crystal	symmetry	system	functional	remark	result
hydroxylated α-Al2O3(0001), with 15.3 bridging OH per nm²	-	band of the bend of CH bonded to two C (mixed with the bend of CH bonded to two C and Hf; the 7th highest in wavenumber of 7 such; one mode per cell) at the reacting site after the step O-H* + Hf(MeCp)2Me(OMe) → O-Hf(MeCp)2(OMe)* + CH4, 1.4 nm² cell	rev-vdW-DF2	not checked against measurements; the product may have lower forms	out-of-plane IR intensity per cell 4.4 km/mol
InGaZnO4 in a low-density amorphous state at 5.24 g/cm³	-	Zn atom (bonded to 4 O; 3.02 Å from the defect) at an O vacancy with one H 2.1 Å away (charge -1; as H on metal; the missing O was bonded to 2 Ga and 1 Zn; the metals nearest to the vacant site are Ga at 1.4 Å, Ga at 1.4 Å, Zn at 1.9 Å, Ga at 3.8 Å and In at 3.8 Å)	r2SCAN meta-GGA	not checked against measurements; a learned potential made the glass; metals trap two of the electrons, and in HSE06 such forms are almost never as stable as charge +1; without the cell's charged background, about 0.2 eV higher per unit of positive charge; with the core hole its sign may differ	initial-state Zn 1s core-level shift (CLS) from the mean Zn binding energy in the defect-free film 0.03 eV; Zn 1s BE shift (initial state only, same atom, defective minus pristine) -0.09 eV
beta-Ga2O3	-	hafnium-lithium pair (Hf_Ga–Li_Ga), charge +1, spin 1, on the Ga site with 4 O at a mean 1.84 Å and the Ga site with 6 O at a mean 2.00 Å, about C1 symmetry, nucleus: O with 3 Ga at 1.86 to 2.00 Å, 4.95 Å from the atom with the most spin	r2SCAN on HSE06 geometries	in a test radical the isotropic part was over 25% off the all-electron value	a_iso(¹⁷O) -18.1 MHz; anisotropic ¹⁷O hyperfine coupling constant b (A∥ = a + 2b) -13.0 MHz
reaction Ru(Me-amd)2(CO)2* → Ru(Me-amd)2(CO)* + CO* on Ru(0001) precovered with 5.0 CH3 per nm²	-	1.59 nm² cell, Me-amd: N,N'-dimethylacetamidinate	r2SCAN+rVV10//rev-vdW-DF2	the same calculation in rev-vdW-DF2 missed its lab check on clean surfaces' barriers; any barrier to entering the layer is left out	E_a,app (from the gas-phase reactant) -1.98 eV
SiH(CH3)3 adsorbed on the Mo(110) surface precovered with 4.5 × 10^14 N(CH3)2/cm²	-	in-plane cell area 1.12 nm²	rev-vdW-DF2	this method missed its lab check on clean surfaces; an adsorbed state may be short-lived; it may split as it lands	E_ads − E_ads(clean surface), positive if weaker 0.08 eV
3C-SiC	F-43m	interstitial Au	r2SCAN with HSE06 band edges	a lower state may be missing; the guest may have taken a host atom's site; a further charge may be stable	max. stable charge state q 2 e
thulium-doped tetragonal HfO2 (space group P42/nmc) with Tm on 6.25% of its cation sites and compensating vacancies on 1.56% of its O sites	-	relaxed lattice parameters and positions (zero stress), one Hf30Tm2O63 SQS, no configurational averaging	HSE06 on r2SCAN+rVV10 geometries	not checked against measurements; 4f levels left out	offset of the highest occupied level from that of the polar Pca2_1 phase, aligned at the anions -0.09 eV; ΔE_CBM vs polar Pca21 phase (anion alignment) 1.02 eV
bare GaN(10-10)	-	ordered monolayer of the thiol C11H25NS (R-SH → RS* + H*, R = 11-aminoundecyl, H* on a surface anion), 3.04 molecules per nm², 1 per cell	rev-vdW-DF2	this kind of calculation missed its lab check; such tilts were far too large	tail tilt angle θ from the surface normal 58 deg
Cu2Al3	P-3m1	freestanding (11-20) thin film (t = 1.23 nm), 6-atomic-layer film with current flowing along [1-100] at 300 K	PBEsol on rescaled r2SCAN geometries	not checked against measurements	ballistic electrical conductance per unit width with a rigid -0.2 eV shift of the Fermi level 9.43 G₀/nm; ballistic electrical conductance per unit width with a rigid -0.1 eV shift of the Fermi level 8.05 G₀/nm; ballistic electrical conductance per unit width with a rigid +0.1 eV shift of the Fermi level 8.46 G₀/nm; ballistic electrical conductance per unit width with a rigid +0.2 eV shift of the Fermi level 9.53 G₀/nm
BaTiO3 in the perovskite structure with 2 Y and 2 Al substituting for Ba and Ti, respectively, per 8 f.u.	-	one quasirandom supercell, relaxed to zero stress, Cm, pseudocubic axes chosen so that a ≤ b ≤ c	DFT-LDA	not checked against measurements; the cell is polar, so this may be a frozen ferroelectric's response; includes local shifts around the defects	ionic polarization calculated from formal charges 23.1 μC cm⁻²
Co	P6_3/mmc	ledge along [0001] on the (10-10)-oriented surface, monolayer-high step on the unreconstructed (2-1-10) vicinal surface, 3.7 Å wide terraces with closely spaced top two planes, edge termination second lowest in PBEsol energy, with 5-fold coordinated Co as its least coordinated atom	RPBE on rescaled PBEsol geometries	such dipoles came out smaller than the few measured ones	step dipole moment per repeat unit (positive when it reduces the work function) 0.298 D
hydroxylated hexagonal La2O3(0001) with a surface OH concentration of 10.0 × 10¹⁴ cm⁻²	-	surface O atom (bonded to H and 2 La, and to Hf of the adsorbate; 0.1 Å above the adsorbate-free surface's top heavy atom) beside intact adsorbed HfCl4, surface coverage 0.83 nm⁻²	r2SCAN+rVV10	one of several forms of this termination; the surface is metastable, as it has a lower form; a bond of the surface opens	O–H bond length 0.97 angstrom; min. O-La bond distance 2.53 angstrom; length of the longest oxygen–lanthanum bond 2.68 angstrom; length of the O-Hf bond to the adsorbed species 2.15 angstrom
aqueous oxidation of the Ge-H bond of GeH2(GeH3)-H (a germanium cluster model) by H2O2 with NH3	-	3 extra waters included explicitly, relative to the preassociated etchant at 1 M, single-step oxidation path	ωB97M-V/SMD//B3LYP-D4	this method missed its lab check; B3LYP-D4 and ωB97M-V disagree, so the saddle may be misplaced; probably too high, as this functional overestimates saddles with a long O-O bond; ωB97M-V's barriers for Ge and SiGe are far above those from measured etch rates	effective activation Gibbs energy at 25 °C (maximum rise above the lowest preceding minimum, reactants included) 160.1 kJ/mol; log10 of the per-bond transition state theory rate in s⁻¹ at 25 °C with 1 M preformed etchant complex -15.3
W(110)-(2×1)-O (θ = 1/2, 3-fold hollow sites)	-	surface W atom (bonded to 2 O and 10 W, and to O of the adsorbate; 1.1 Å below the adsorbate-free surface's top heavy atom; one of 2 alike) beside reacted MoO2Cl2 (split into ClMoO2 (on W) and Cl (on W)), surface coverage 0.88 nm⁻²	r2SCAN ΔSCF on r2SCAN+rVV10 geometries	its lab check passed, but had no case like this; other products may be lower	BE(W 4f7/2) relative to the Fermi edge with single-line experimental calibration 31.95 eV; binding energy offset of the tungsten 4f7/2 photoemission peak from the substrate's own peak 0.56 eV; ΔBE_initial(W 4f7/2) vs. substrate peak 0.69 eV; W 4f7/2 final-state shift vs. the substrate line -0.13 eV
TiSi2	Fddd	vacancy-assisted calcium migration, Si sublattice, paired with V_Si, lattice parameters a < b < c, rich limits at the elemental references or the onset of spontaneous vacancy formation, other compounds not considered	RPBE on r2SCAN geometries	the same calculation in r2SCAN missed its lab check; diffusion in real samples may be far faster	activation energy for diffusion including vacancy formation in the titanium-rich limit 1.91 eV; activation energy for diffusion including vacancy formation in the silicon-rich limit 2.68 eV
CdTe	F-43m	(001)[100] shear loading, all other σ_ij = 0	RPBE	not checked against measurements	γ_eng at τ_peak 29.5 %